Simulation summary

monoclinic La4SnSbSe2 (No. 10), neutral lanthanum-site vacancy (next to 1 Sb, 3 Se and 2 Sn), supercell size: 32 atoms, reference: pure elements | r²SCAN+D3(BJ)+SOC (remark: doubtful: it includes the strain energy of another functional's geometry) | defect formation energy: 4.16 eV
MnGeCl4 (C2/m), sheet, 2 layers | r²SCAN+rVV10 | total magnetic moment per atom: 0.83 μB/atom
hexagonal Mg3La (No. 194), (0001)-oriented surface, 5.2 Å thick film | DFT-r2SCAN | specific surface energy: 0.81 J m⁻²
CrAs2 (Cmc21) | DFT (LDA) | calculated bandgap: 0.00 eV
orthorhombic ZrTa2C (No. 65), (100)-oriented surface, 4.8 Å thick film | DFT (LDA) | vacuum work function: 4.09 eV
trigonal HfZrSn2Se8 (No. 156), lead at the tin position (site 1 of 2), sublattice concentration 1/6 | r²SCAN+rVV10 | calculated widest gap in the density of states around EF: 0.463 eV | calculated HOMO-LUMO gap: 0.463 eV
tetragonal Rh2PdSb (No. 139), neutral antimony-site vacancy, supercell size: 32 atoms, reference: pure elements | PET-OMat-S (machine-learned potential) | defect formation energy: 3.46 eV
tetragonal Mg3Pd12Al (No. 123), neutral palladium-site vacancy (site 5 of 5), 32-site supercell | DFT-r2SCAN | average outward displacement of the defect's nearest neighbors: -0.074 Å | maximum displacement of a host atom from its unrelaxed position: 0.358 Å
ReSeTe, isolated sheet | DFT-r2SCAN | conduction band minimum below the vacuum level: 3.84 eV
tetragonal HfRuNiSi2 (No. 119), neutral antisite hafnium on the ruthenium sublattice, 25-site supercell | BEEF-vdW | near-Fermi-level density of states (DOS, window half-width ≈ 0.4 eV): 0.496 states/eV per atom
Nb5WC3 (P3m1) | v2-sregTM | near-Fermi-level density of states (DOS, window half-width ≈ 0.4 eV): 0.425 states/eV per atom
monoclinic Ti3VPdSi3 (No. 6), neutral antisite vanadium on the palladium sublattice, 32-site supercell | DFT-HSE06 | near-Fermi-level density of states (DOS, window half-width ≈ 0.4 eV): 0.486 states/eV per atom
hexagonal Hf5In (No. 189), (10-10)-oriented surface, 14.1 Å thick film | DFT-r2SCAN | avg. NN distance rNN: 3.036 Å | height difference between the highest and lowest nuclei in the film: 12.37 Å | shortest nearest-neighbor distance: 2.961 Å
hexagonal HfB2, (10-11)-oriented surface, 6.4 Å thick film | HSE03 (remark: doubtful: it includes the strain energy of another functional's geometry) | specific surface energy: 3.13 J m⁻²
monoclinic Cd4S3Se (No. 12), (010)-oriented surface, 9.6 Å thick film | DFT-PBEsol | near-Fermi-level density of states (DOS, window half-width ≈ 0.2 eV): 0.187 states/eV per atom
ZrTiV2N4 (R-3m), B substituting for N (next to 3 Ti and 3 Zr), 4.17% B | DFT-r2SCAN (remark: doubtful: the cells may differ in a second way, such as a distortion that only some of them made, so their differences needn't come from the stated change) | lattice parameter along the a axis: 3.036 Å | unit-cell parameter c: 58.79 Å | doped-site bond distance d_avg, averaged over the 6 nearest neighbours: 2.193 Å | volume change per atom: 1.138 %
monoclinic MgCd2Cl6 (No. 12), isolated sheet, 3-layer | rVV10 | energy of cleavage: 0.25 J m⁻²
CrPt6Sb (P4/mmm), neutral Pt vacancy (next to 2 Cr, 8 Pt and 2 Sb), 32-atom cell | DFT-HSE06 | near-Fermi-level density of states (DOS, window half-width ≈ 0.4 eV): 0.423 states/eV per atom | spin polarization near the Fermi level: 18.61 % | total spin moment per cell: 17.06 μ_B | highest spin moment of any atom: 3.431 μ_B
tetragonal Ti2Ir2Sn (No. 127), neutral titanium-site vacancy, 30-site supercell | r²SCAN+SOC | near-Fermi-level density of states (DOS, window half-width ≈ 0.4 eV): 0.526 states/eV per atom
orthorhombic Y3Si (No. 62), neutral yttrium-site vacancy (14-fold site), 32-atom simulation cell, Y-rich chemical potentials | DFT-r2SCAN | defect formation energy: 2.73 eV
trigonal HfNbCN (No. 156), neutral hafnium-site vacancy (next to 6 N), 32-site supercell | BEEF-vdW | near-Fermi-level density of states (DOS, window half-width ≈ 0.4 eV): 0.324 states/eV per atom
ScZrSi (P4/nmm), neutral Sc-on-Zr antisite, 24-atom cell, from the pure elements | vdW-DF3-opt1 | defect formation energy: 0.01 eV
trigonal Mg4Pd2Ag3 (No. 164), zinc at the magnesium position (next to 7 Ag, 4 Mg and 3 Pd), sublattice concentration 1/16 | SevenNet-l3i5 (machine-learned potential) | substitution energy: 0.25 eV
trigonal HfPt2O6 (No. 162) | DFT-PBEsol | calculated widest gap in the density of states around EF: 1.645 eV | calculated HOMO-LUMO gap: 1.645 eV